1. BaLaAu2Sn2 in P-3m1: r2SCAN meta-GGA d$_{NN}$(Au–Sn) 2.77 Å, d$_{NN}$(La–Au) 3.32 Å, d$_{NN}$(Ba–Sn) 3.67 Å
2. palladium(II) disulfate (PdS$_2$O$_7$) in No. 14: r2SCAN meta-GGA effective mass m$_n$* for electrons 3° away from the c axis 13 m0, m$_e$*[010] 48 m0
3. NiCuAu$_2$ in No. 65: r2SCAN meta-GGA theoretical fundamental gap including spin–orbit effects 0.00 eV
4. AgCuF5 in C2/m: r2SCAN+U+rVV10 average Bader volume of Ag 16.8 Å^3, average Bader volume of Cu 7.1 Å^3, average Bader volume of F 14.1 Å^3
5. SrRuPdSn$_2$ in No. 129: r2SCAN meta-GGA compression modulus 87 GPa
6. Sc$_4$AsTe$_3$ in No. 65: r2SCAN meta-GGA PDOS(E$_F$) of scandium 3d orbitals per eV per atom of Sc 0.96, PDOS(E$_F$) of arsenic 4s orbitals per eV per atom of As 0.004, PDOS(E$_F$) of arsenic 4p orbitals per eV per atom of As 0.031, PDOS(E$_F$) of tellurium 5s orbitals per eV per atom of Te 0.004, PDOS(E$_F$) of tellurium 5p orbitals per eV per atom of Te 0.060
7. RbTlNiBr$_6$ in No. 149: r2SCAN+U+rVV10 ΔE$_f$ -0.9 eV/atom
8. Ti$_5$MoZn$_4$ in No. 123: r2SCAN meta-GGA total magnetic moment per atom 0.0 μ_B/atom
9. CrH$_2$P$_3$O$_{10}$ in No. 14: r2SCAN+U shifted to the HSE06 gap energy at which direct absorption first reaches 1 per micrometre 5.28 eV, theoretical onset–gap separation (E$_{onset}$ − E$_{gap}$) 0.03 eV, energy at which direct absorption first reaches 10 per micrometre 6.77 eV, α$_{dir}$(589 nm) 0.00 per μm, ideal PCE at 0.5 μm absorber thickness (direct transitions only) 0.0 %
10. ScMgZn4 in P6/mmm: r2SCAN meta-GGA Mg NQCC (absolute value) 6.50 MHz, highest ν$_{NQR}$(Mg) 1.95 MHz, principal EFG component V$_{zz}$ at the Zn site 7.33 ×10²¹ V/m², electric field gradient asymmetry η at the zinc nucleus 0.00, Zn NQCC (absolute value) 21.6 MHz, highest ν$_{NQR}$(Zn) 6.49 MHz
11. ZnTiO3 in P-1: r2SCAN shifted to the HSE06 gap n(0) 1.89, electronic part of the relative permittivity (ε$_{el}$) 3.59, index of refraction at 589 nm 1.94, optical anisotropy Δn in the long-wavelength limit 0.151, Δn(589 nm) 0.165, reciprocal dispersive power 30
12. VNi$_7$ in No. 225: r2SCAN meta-GGA saturation magnetization 0.32 T, spin polarization at the Fermi level -81 %
13. Ba3Rh2Bi4 in C2/m: r2SCAN+rVV10 C$_{11}$ 63.3 GPa, C$_{12}$ 41.5 GPa, C$_{13}$ 26.9 GPa, C$_{22}$ 92.8 GPa, C$_{23}$ 29.1 GPa, C$_{33}$ 75.4 GPa
14. Ba$_3$Pd$_2$Bi$_3$ in No. 63: r2SCAN+rVV10 mean Bader effective charge Q$_B$ of Ba 1.21 e, mean Bader effective charge Q$_B$ of Pd -0.74 e, mean Bader effective charge Q$_B$ of Bi -0.72 e
15. Mn$_3$Fe$_2$Nb(PO$_4$)$_6$ in No. 1: r2SCAN+U average Bader volume of Mn 7.9 Å^3, average Bader volume of Fe 11.8 Å^3, average Bader volume of Nb 8.9 Å^3, average Bader volume of P 2.8 Å^3, average Bader volume of O 15.4 Å^3
16. C$_{11}$H$_{12}$ClNO$_4$ in No. 2: r2SCAN+rVV10 pressure coefficient of the band gap dE_g/dP -6.1 meV/GPa, theoretical hydrostatic deformation potential of the gap (dE_g/dlnV) 0.09 eV, theoretical logarithmic volume derivative of the minimum direct bandgap 0.20 eV, modulus of hydrostatic compression 15.6 GPa
17. NaCu$_6$InO$_8$ in No. 200: r2SCAN+U cell volume per atom 10 Å³/atom
18. Nd$_2$MgCu$_2$ in No. 127: r2SCAN meta-GGA L* (CIELAB colour) 78, a* (CIELAB colour) 4, CIELAB b* 5, C* (CIELAB color) 6
19. Ba$_6$Y$_2$PtRu$_3$O$_{18}$ in No. 156: r2SCAN meta-GGA hole effective mass in the ab plane 6.4 m0
20. Y$_3$Ge$_7$ in No. 65: r2SCAN meta-GGA theoretical band gap 0.0 eV
21. Li$_2$PbThCl$_8$ in No. 2: r2SCAN+rVV10 hole mass parallel to the c-axis 1.7 m0, hole effective mass m$_h$* at 4° from [100] 7.2 m0, hole effective mass at 4° from the normal to the ac plane 8.5 m0
22. Sc$_4$Cu$_2$ZnGa in No. 166: r2SCAN meta-GGA scandium 3d occupation number per atom 1.9, mean energy of the filled scandium 3d states measured from the Fermi level -1.80 eV, copper 3d occupation number per atom 9.7, mean energy of the filled copper 3d states measured from the Fermi level -3.20 eV, zinc 3d occupation number per atom 9.9, mean energy of the filled zinc 3d states measured from the Fermi level -7.25 eV
23. WTe$_4$Cl in No. 2: r2SCAN+rVV10 theoretical minimum vertical gap between the valence and conduction bands 0.93 eV, theoretical fundamental gap including spin–orbit effects 0.82 eV
24. FeCoPd$_2$P$_2$ in No. 115: r2SCAN meta-GGA d$_{NN}$(Co–P) 2.18 Å, d$_{NN}$(Fe–P) 2.18 Å, d$_{NN}$(Pd–P) 2.30 Å